Computed values

Within DFT-r2SCAN, RhPS in P2_13, No. 198 (at 600 K) is found to have a frequency below which heat is carried (50%) of 100 cm-1 and a frequency below which heat is carried (90%) of 199 cm-1.